Computed values

formula & symmetry & case & theory & atomic volume [A^3/atom] \\
\hline
K$_{2}$FeGeTe$_{4}$ & I-42m & under uniaxial strain of -0.5% in the [001] direction & r²SCAN & 32.8 \\
SrBi$_{2}$O$_{4}$ & C2/m & - & vdW-DF-C09 & 17.5 \\